Computed values

Calculations on vanadium incorporated on the tin sublattice in NbSnS2Se2 (space group P-3m1) (1 out of 4) with MACE-MPA-0 (machine-learned potential) (remark: doubtful: it includes the strain energy of another functional's geometry) yield a ΔE_sub of -1.1 eV.